First-principles data

- PtZnSb (space group F-43m): DFT (r2SCAN) electrons per atom (filled shells, Pt 5d) 9.2, band centre from the Fermi level (filled shells, Pt 5d) -3.81 eV, electrons per atom (filled shells, Zn 3d) 10, band centre from the Fermi level (filled shells, Zn 3d) -7.37 eV, electrons per atom (filled shells, Sb 5s) 1.8, band centre from the Fermi level (filled shells, Sb 5s) -9.81 eV
- SrMg2Zn (space group P4/nmm): DFT (r2SCAN) electrons per atom (filled shells, Zn 3d) 10, band centre from the Fermi level (filled shells, Zn 3d) -7.30 eV
- BaHfSi2O7 (space group C2): DFT (r2SCAN) electrons per atom (filled shells, O 2p) 5.1, band centre from the valence band top (filled shells, O 2p) -2.42 eV
- BiAlO3 (space group Pnma): DFT (r2SCAN) electrons per atom (filled shells, O 2p) 5.1, band centre from the valence band top (filled shells, O 2p) -3.08 eV
- ZrAu8 (space group I4/mmm): DFT (r2SCAN) electrons per atom (filled shells, Zr 4d) 3.0, band centre from the Fermi level (filled shells, Zr 4d) -3.44 eV, electrons per atom (filled shells, Au 5d) 9.7, band centre from the Fermi level (filled shells, Au 5d) -4.57 eV
- Pd13Te3 (space group Fd-3m): DFT (r2SCAN) electrons per atom (filled shells, Pd 4d) 9.4, band centre from the Fermi level (filled shells, Pd 4d) -2.64 eV, electrons per atom (filled shells, Te 5s) 1.7, band centre from the Fermi level (filled shells, Te 5s) -12.76 eV, electrons per atom (filled shells, Te 5p) 3.8, band centre from the Fermi level (filled shells, Te 5p) -5.46 eV
- Pt2HfGa (space group Fm-3m): DFT (r2SCAN) electrons per atom (filled shells, Ga 4p) 2.4, band centre from the Fermi level (filled shells, Ga 4p) -4.34 eV
- Y3AgN (space group Imma): DFT (r2SCAN) electrons per atom (filled shells, Y 4d) 1.9, band centre from the Fermi level (filled shells, Y 4d) -1.78 eV, electrons per atom (filled shells, Ag 4d) 9.7, band centre from the Fermi level (filled shells, Ag 4d) -4.97 eV, electrons per atom (filled shells, N 2p) 4.2, band centre from the Fermi level (filled shells, N 2p) -3.48 eV
- KPbSb (space group P63mc): r2SCAN+rVV10 electrons per atom (filled shells, K 3p) 6.0, band centre from the valence band top (filled shells, K 3p) -15.12 eV, electrons per atom (filled shells, Pb 6s) 1.8, band centre from the valence band top (filled shells, Pb 6s) -8.50 eV, electrons per atom (filled shells, Pb 6p) 2.5, band centre from the valence band top (filled shells, Pb 6p) -2.43 eV
- Na3MnSc3Se8 (space group R-3m): DFT (r2SCAN) electrons per atom (filled shells, Mn 3d) 5.3, band centre from the valence band top (filled shells, Mn 3d) -3.42 eV, electrons per atom (filled shells, Sc 3d) 1.6, electrons per atom (filled shells, Se 4p) 4.8, band centre from the valence band top (filled shells, Se 4p) -2.28 eV
- Ba6RhP (space group R-3): DFT (r2SCAN) electrons per atom (filled shells, Ba 5p) 6.0, band centre from the Fermi level (filled shells, Ba 5p) -14.33 eV, electrons per atom (filled shells, Rh 4d) 9.1, band centre from the Fermi level (filled shells, Rh 4d) -1.71 eV, electrons per atom (filled shells, P 3p) 5.0, band centre from the Fermi level (filled shells, P 3p) -1.95 eV
- TiPdCuAl (space group F-43m): DFT (r2SCAN) electrons per atom (filled shells, Al 3p) 2.7, band centre from the Fermi level (filled shells, Al 3p) -3.27 eV
- RbMoO2(AsO4) (space group Fddd): DFT (r2SCAN) electrons per atom (filled shells, As 4p) 1.2, band centre from the valence band top (filled shells, As 4p) -4.54 eV, electrons per atom (filled shells, O 2p) 4.8, band centre from the valence band top (filled shells, O 2p) -2.12 eV
- LuSb2O4I (space group P4/mmm): DFT (r2SCAN) electrons per atom (filled shells, Sb 5p) 1.5, band centre from the valence band top (filled shells, Sb 5p) -4.68 eV, electrons per atom (filled shells, O 2p) 5.0, band centre from the valence band top (filled shells, O 2p) -4.25 eV, electrons per atom (filled shells, I 5p) 5.4, band centre from the valence band top (filled shells, I 5p) -1.79 eV
- Sr2GeTe4 (space group P21/m): r2SCAN+rVV10 electrons per atom (filled shells, Ge 4s) 1.4, band centre from the valence band top (filled shells, Ge 4s) -9.62 eV, electrons per atom (filled shells, Ge 4p) 2.5, electrons per atom (filled shells, Te 5s) 1.8, band centre from the valence band top (filled shells, Te 5s) -10.68 eV, electrons per atom (filled shells, Te 5p) 4.8
- Ga2SeS2 (space group Cc): DFT (r2SCAN) electrons per atom (filled shells, Ga 4s) 1.0, band centre from the valence band top (filled shells, Ga 4s) -7.48 eV, electrons per atom (filled shells, Ga 4p) 1.7, electrons per atom (filled shells, Se 4p) 4.4, band centre from the valence band top (filled shells, Se 4p) -2.78 eV, electrons per atom (filled shells, S 3p) 4.6